With optB88-vdW//rev-vdW-DF2, we obtain for SiH3I* → SiH3* + I* on the Si-terminated Mo3Si(110) surface (remark: the same calculation in rev-vdW-DF2 missed its lab check; it probably has a faster way to split) a reaction barrier measured from the adsorbed reactant of 0.06 eV and an ETS − E(gas-phase reactant) of -1.52 eV.
Calculations on Hf-doped In2O3 (Ia-3, 6.25% of In sites substituted, 1.9×10²¹ cm⁻³) (r2SCAN cell dimensions of the dopant-free crystal, periodic neutral dopants on 6-coordinate sites with O ligands, local point group 2, spin-orbit effects excluded) with HSE06 on r²SCAN geometries (remark: not checked against measurements; another form is close in energy, and other methods may prefer it) yield a Fermi energy above the conduction band edge for jellium doping of the pure host to the same electron density of 1.774 eV.
With ωB97M-V/SMD//B3LYP-D4, we obtain for Si–Si bond rupture in aqueous medium with F⁻ as the etching species (silicon represented by the cluster Si(OH)3–SiH3) (1 further explicit water, etchant at 1 mol/L, associative path) (remark: this method missed its lab check; with so few waters the separated reactants lie too high, so the etchant seems too reactive) a Gibbs free energy barrier at 25 °C (largest rise from the reactants or any preceding minimum) of 15.8 kJ mol⁻¹ and a log10(k_Eyring/s⁻¹) per bond at 25 °C with 1 mol/L etchant of 10.0.
Calculations on LaGa6 (P4/nbm) (r2SCAN-optimized geometry) with HSE06 + Boltzmann transport with a constant mean free path (remark: the same calculation in r2SCAN missed its lab check; so anisotropic that a polycrystal's value can lie far from the mean) yield a 1/(e·abs(mean RH)) at 295 K of 0.568 ×10²² cm⁻³ and a Hall mobility per nm of mean free path at 295 K of 3.54 cm² V⁻¹ s⁻¹.
Calculations on polar orthorhombic (Pca21) HfO2 with Al on 6.25% of the cation sites and V on 6.25% of the cation sites (stress-free, one quasi-random Hf28Al2V2O64 cell, single domain, axis 1 the long one and 3 along the polarization as counted from fluorite) with HSE06 (remark: not checked against measurements; the polar phase is strongly distorted) yield an e33 of -2.45 C/m2, an e31 of -4.13 C/m2, an e32 of -1.72 C/m2, an e15 of -0.72 C/m2 and an e24 of 0.60 C/m2.
Calculations on an O atom (bonded to 1 In and 3 Zn; 3.38 Å from the defect) at an O vacancy holding one H (charge +1; as H on metal; the missing O was bonded to 2 In and 1 Zn; nearest metals In at 2.1 Å, In at 2.1 Å, Zn at 2.7 Å, Zn at 3.6 Å and Zn at 3.6 Å) in low-density a-InGaZnO4 model with ρ = 5.53 g·cm⁻³ with LAK on r²SCAN geometries (remark: such values missed their lab check; a learned potential made the glass; the sign means little, as η is near 1) yield a ¹⁷O NMR quadrupolar coupling parameter C_Q of 2.55 MHz.
With optB88-vdW//rev-vdW-DF2, we obtain for decomposition of adsorbed Si(CH3)2(CHCH2) to adsorbed Si(CH3)(CHCH2) and adsorbed CH3 on Al-terminated θ-CuAl2(001) (remark: the same calculation in rev-vdW-DF2 missed its lab check) a reaction barrier measured from the adsorbed reactant of 1.06 eV.
With r²SCAN+rVV10, we obtain for rutile TiO2 with 1 Y for Ti and 1 interstitial Li in 8 formula units (lowest arrangement found, stress-free, space group P1, the ideal rutile cell's axes a ≤ b) (remark: this method missed its lab check; the cell is polar, so this may be a frozen ferroelectric's response; undoped rutile TiO2 comes out much too soft) a frequency of the soft mode polarized along a of 200 1/cm, a frequency of the soft mode polarized along b of 200 1/cm, a wavenumber of the soft transverse optical phonon polarised along c of 114 1/cm, a soft-mode fraction of the ionic dielectric constant along a of 0.34, a relative weight of the soft mode in the phonon part of the permittivity (E ∥ b) of 0.37 and a soft-mode share of the c-axis lattice permittivity of 0.19.
With DD-PBE0 on HSE06 geometries, we obtain for iron substituting for indium in bixbyite In2O3 (charge +2, spin 3/2, on the In site with 6 O at a mean 2.18 Å, about S6 symmetry, nucleus: In with 6 O at 2.10 to 2.33 Å, 3.33 Å from the atom with the most spin, mean of 6 alike) (remark: the isotropic part lacks core polarization) a ¹¹⁵In isotropic hyperfine constant of 17.8 MHz and an axial hyperfine parameter b for indium-115 (with A∥ = a + 2b) of 1.79 MHz.
With r2SCAN, we obtain for an O atom (neighbours Zn at 1.90 Å (which has 4 O), Zn at 2.03 Å (4 O), Zn at 2.05 Å (4 O), In at 2.23 Å (6 O); 2.38 Å from the defect) at interstitial H (charge 0; as H on metal; nearest metals Zn at 1.9 Å, Zn at 2.8 Å, Zn at 3.0 Å, In at 3.0 Å and In at 3.1 Å) in amorphous indium-zinc oxide (5:1 In:Zn) (remark: a learned potential made the glass; this form is never the stable one in HSE06) an isotropic ¹⁷O hyperfine constant a_iso of -43.5 MHz, a smallest-magnitude principal value of the ¹⁷O hyperfine tensor of -27.7 MHz, a ¹⁷O hyperfine tensor eigenvalue of second-largest magnitude of -28.2 MHz and a largest-magnitude ¹⁷O A-tensor principal component of -74.7 MHz.
Calculations on an ordered monolayer of the phosphonic acid C12H27O3P (R-PO(OH)2 → RPO3* + H2, R = dodecyl) on bare W(110) (4.04 molecules per nm², 2 per cell) with BEEF-vdW on rev-vdW-DF2 geometries (remark: this kind of calculation missed its lab check; such changes were mostly too negative) yield a work function shift ΔΦ on coating of -1.57 eV.
With B2GP-PLYP-D3(BJ)//ωB97X-D3(BJ), we obtain for the gas-phase dissociative ionization e⁻ + Rh(PMe3) → Rh + PMe3⁺ + 2 e⁻ (remark: not checked against measurements; a ground state's spin is unsure; an atom's spin-orbit lowering may be too small) a minimum energy thermochemically required for the reaction at 0 K of 10.11 eV.